formula & space group & system & expt. & method & calculated energy gap [eV] \\
\hline
TiAgZnCd & P4mm & on the lattice of TiAgZnIn & - & hybrid DFT (HSE06) & 0.0 \\
β-nickel diarsenide & - & - & band gap 0.05 eV (β, rammelsbergite, marcasite type, ceramic, approximate thermal gap from 400-500 K data, sintered sample, resistivity versus temperature) & hybrid DFT (HSE06) & 0.0 \\
rhombohedral ordered Ga0.875Al0.125Sb & R3m & - & - & hybrid DFT (HSE06) & 0.8 \\
tetragonal Sr2CuZnO4 & P4/mmm & - & - & DFT (LDA) & 0.0 \\